DFT results

Nb2WRuC4 in P3m1
functional: PET-OMat-S (machine-learned potential)
elastic constant C44: 124.7 GPa
Poisson's ratio (Hill average): 0.284
longitudinal speed of sound in a polycrystal: 7.145 km/s
transverse speed of sound in a polycrystal: 3.926 km/s
elastic Debye temperature: 587.2 K

SrMgZn2Ge2 in P-3m1, -2.4% biaxial strain in the (0001) plane
functional: r2SCAN+rVV10
density of states within about 0.2 eV of the Fermi level: 0.113 states/eV per atom
energy relative to the unstrained cell: 13.45 meV/atom
mean in-plane stress, positive in tension: -4.565 GPa

Mg3BeN2O in P4/mmm
functional: SevenNet-0 (machine-learned potential)
shear modulus (Hill average): 61.45 GPa
Young's modulus (Hill average): 159.4 GPa
elastic constant C11: 241.1 GPa
elastic constant C12: 55.31 GPa
elastic constant C13: 73.71 GPa
elastic constant C33: 300.9 GPa

zinc silicon nitride in I-42d, +2% biaxial strain in the (110) plane
functional: PET-OMat-S (machine-learned potential)
lowest optical phonon at the zone centre (negative if imaginary): 160.8 cm⁻¹